Calculated properties

- cubic Ir (Fm-3m), step edge parallel to [010] between (100) terraces, unreconstructed monatomic step, vicinal (401) surface, terrace width 7.7 Å, Ir atom with coordination number 9 (cutoff 3.25 Å): GGA-PBEsol displacement Δz from the ideal bulk site along the outward normal of the vicinal surface -0.03 Å, average bond length change relative to bulk -0.9 %, centroid of the occupied d-projected DOS with respect to E_F -3.22 eV